1. copper silver sulfide (Cmcm), -3.6% biaxial strain in the (010) plane: LDA (remark: doubtful: it relaxed to a cell whose proportions differ from the given one's by over 8%; without LO-TO splitting) highest Γ-point phonon frequency 326 1/cm
2. Cd2PI (R3m), +1.5% biaxial strain in the (0001) plane: PET-OMat-S+D3(BJ) (machine-learned potential) (remark: without LO-TO splitting) highest Γ-point phonon frequency 298 1/cm